Calculated properties

| Formula | Symmetry | System | Method | Remark | Result |
|---|---|---|---|---|---|
| Al8SbAs7 | F-43m | Ru on Al's site, an ordered alloy, on the 16e site with 3 As + 1 Sb neighbours at a mean 2.49 Å | HSE06 | - | nearest-neighbour Ru–As distance, charge state +1 2.38 angstrom; displacement of Ru from the lattice site in charge state +1 0.06 angstrom; nearest-neighbour Ru–As distance, charge state 0 2.39 angstrom; displacement of Ru from the lattice site in charge state 0 0.11 angstrom; nearest-neighbour Ru–As distance, charge state -1 2.43 angstrom; displacement of Ru from the lattice site in charge state -1 0.15 angstrom |
| ordered AlSb₀.₅As₀.₅ | P4̄m2 | ruthenium atom occupying an aluminum lattice site (Ru_Al), atomically ordered alloy | r2SCAN+rVV10 | this charge state isn't settled | nearest-neighbour Ru–As distance, charge state -1 2.41 angstrom; displacement of Ru from the lattice site in charge state -1 0.32 angstrom |